DFT results

crystal	space group	system	experiment	functional	remark	ionisation energy [eV]
BiSbS3	Cm	sheet, 3 layers	-	HSE06@PBE	doubtful	6.51
(1 0 0)-oriented tetragonal rutile SnO2 surface	-	9.5 Å thick layer	SnO2 (P42/mnm): ionisation energy 7.9 eV	r²SCAN	-	8.47